Computed values

trigonal AlNi₄Zr₂Sb (space group P-3m1, no. 164)
functional: r2SCAN
volume: 15.2 Å³/atom